## tetragonal Ag₂ZnGeTe₄ in I4̄, tetragonal, vanadium replacing germanium, 1 in 4
AM05 results
remark: doubtful: it includes the strain energy of another functional's geometry
substitution energy: 0.61 eV

## ordered inverse spinel zinc orthotitanate
DFT (PBEsol) results
formation energy from the elements: -2.17 eV/atom
observed: formation enthalpy = -1649.8 kJ/mol (tetragonal, 298 K)

## triclinic Pb₈S₄Se₃Te in P1̄, triclinic, Te_Pb⁰ (site 1 of 4), 32-atom cell
rSCAN results
theoretical maximum gap around the Fermi energy: 0.324 eV
theoretical electronic gap between occupied and empty levels: 0.324 eV

## rhombohedral InAlPSb in R3m, rhombohedral, In_Al⁰ (next to 3 P and 1 Sb), 32-atom cell, from the pure elements
SOGGA results
remark: doubtful: it includes the strain energy of another functional's geometry
defect formation enthalpy ΔH_f: -0.02 eV

## triclinic ordered Ge₁.₂₅Si₁.₇₅C in P1, triclinic, V_Ge⁰ (site 1 of 5), 32-atom cell, from the pure elements
hybrid DFT (HSE06) results
remark: doubtful: it includes the strain energy of another functional's geometry
defect formation enthalpy ΔH_f: 0.86 eV

## tetragonal RhCo₂ intermetallic in P4/nmm, tetragonal, (101) facet, 10.0 Å film
DFT (PBEsol) results
γ_surf: 2.70 J/m^2

## vanadium molybdenum silicide VMo₄Si₃, (101) slab, about 11 Å thick (on the ordered crystal's own axes), with W for the outermost Mo
DFT (r2SCAN) results
density of states within about 0.2 eV of the Fermi energy: 0.760 states/eV per atom

## orthorhombic sodium platinum sulfide Na₂PtS₂ in Immm, orthorhombic
GAM results
atomic volume: 20.7 Å³/atom

## trigonal CrCdO₆I in P312, trigonal, V_O⁰, 27-atom cell
DFT (LDA) results
remark: not the ground state
net spin magnetic moment per cell: 8.959 Bohr magnetons
maximum local spin moment: 2.875 Bohr magnetons

## monoclinic cesium strontium tin selenide Cs₂SrSn₂Se₄ in C2/m, monoclinic, (010) facet, 4.2 Å film
PBEsol+D3 results
remark: doubtful: the cells may differ in a second way, such as a distortion that only some of them made, so their differences needn't come from the stated change
conduction band minimum below the vacuum level: 2.97 eV

## rhombohedral manganese tungsten oxide Mn₃WO₆ in R3̄, rhombohedral, Mn_W⁰ (site 1 of 2), 40-atom cell
DFT (r2SCAN) results
remark: not the ground state
net spin magnetic moment per cell: 61 Bohr magnetons
maximum local spin moment: 4.240 Bohr magnetons

## monoclinic In₃Ga₂PAs₄ in Cm, monoclinic, (010) facet, 6.2 Å film
DFT (PBEsol) results
theoretical direct gap E_g,dir: 0.672 eV

## rhombohedral Fe₄CoAl₂ intermetallic in R3̄m, rhombohedral, (0001) facet, 11.5 Å film
DFT (LDA) results
net magnetization: 1.10 μB per atom

## orthorhombic Al₂BAs₃ in Imm2, orthorhombic
DFT (LDA) results
theoretical energy gap: 0.74 eV

## YMo2Si2C in P4/mmm, Ga substituting for Si, 1 in 16
r2SCAN+SOC results
remark: doubtful: it includes the strain energy of another functional's geometry
substitution energy: 0.26 eV

## tetragonal HfSn₂SiO₈ in I4̄m2, tetragonal, Al_Si, 1 in 4
RS-DDH results
theoretical maximum gap around the Fermi energy: 3.470 eV
theoretical electronic gap between occupied and empty levels: 1.224 eV
net spin magnetic moment per cell: 1 Bohr magnetons
maximum local spin moment: 0.223 Bohr magnetons

## tetragonal zinc(II) selenide (ZnSe) in P4₂/mnm, tetragonal, (110) facet, 12.1 Å film
DFT (LDA) results
remark: doubtful: the cell's symmetry or starting geometry may have kept it from a lower structure
work function: 4.59 eV
observed: ZnSe (F-43m): work function = 4.84 eV

## tetragonal Ba₂OTe in P4/nmm, tetragonal, Sb_Te, 25% Sb
hybrid DFT (HSE06) results
net spin magnetic moment per cell: 1 Bohr magnetons

## GdTe3 in Cmcm
rVV10 results
density of states within about 0.2 eV of the Fermi energy: 0.288 states/eV per atom
near-E_F spin polarization: 2.30 %
maximum local spin moment: 6.978 Bohr magnetons

## CsNaMgCdSb2 in Cm
DFT (PBEsol) results
mixing energy relative to CsNaCd₂Sb₂ and CsNaMg₂Sb₂ in the P3̄m1 structure: 1.688 meV atom⁻¹

## monoclinic BaTeI in C2/m, monoclinic, Se_I, 1 in 10
hybrid DFT (HSE06) results
remark: doubtful: the cells may be in different spin or electronic states, so their differences needn't come from the stated change
theoretical maximum gap around the Fermi energy: 1.282 eV

## orthorhombic Y₂Cr₃FeCo₂C₂ in Fmmm, orthorhombic
DFT (PBEsol) results
remark: not the ground state
mixing energy relative to YFe₂CoC and YCr₂CoC in the P4/mmm structure: 2.323 meV atom⁻¹
ν_VRH: 0.294
v_L (polycrystal): 6.264 km s⁻¹
speed of sound (shear waves, polycrystal): 3.385 km s⁻¹
Debye characteristic temperature from elastic data: 487.9 K

## B2NP in Pmc21
HSE12 results
theoretical direct gap E_g,dir: 2.114 eV
hole effective mass (harmonic mean over directions): 0.322 m_0

## tetragonal ordered SrSe₀.₈Te₀.₂ in I4/m, tetragonal, (100) facet, 14.9 Å film
PET-OMAD-S+D3(BJ) (machine-learned potential) results
γ_surf: 0.81 J/m^2

## α-Sn in Fd-3m, Se substituting for Sn, 1 in 32
r2SCAN+rVV10 results
remark: doubtful: the average over energy may be far from the value at the Fermi level itself, and can even change the other way
density of states within about 0.4 eV of the Fermi energy: 0.173 states/eV per atom

## monoclinic AsSe₂ in C2/m, monoclinic, two-dimensional (2D) nanosheet, 3 layers
optB88-vdW results
ionization potential (IP): 4.93 eV

## tetragonal MgHg₄STe₄ in I4̄m2, tetragonal, (100) facet, 6.8 Å film
PBEsol+D3 results
ionization potential (IP): 5.09 eV

## Ti6N in C2/m, W substituting for Ti, 1 in 24
hybrid DFT (HSE06) results
density of states within about 0.4 eV of the Fermi energy: 0.515 states/eV per atom

## cubic potassium niobium ruthenium oxide K₂NbRuO₆ in Fm3̄m, cubic, V_O⁰, 30-atom cell
DFT (r2SCAN) results
density of states within about 0.4 eV of the Fermi energy: 0.462 states/eV per atom

## monoclinic Cu₄Zn₂Sn₂Se₃STe₄ in Cm, monoclinic
hybrid DFT (HSE06) results
remark: doubtful: it includes the strain energy of another functional's geometry
formation energy from the elements: -0.41 eV/atom

## rhombohedral BaRhPt₂Ga₄ intermetallic in R3̄m, rhombohedral, Pd_Rh, 1 in 4
DFT (r2SCAN) results
density of states within about 0.4 eV of the Fermi energy: 0.371 states/eV per atom

## MgCd3S2Te2 in Cm
DFT (PBEsol) results
bulk modulus B: 48 GPa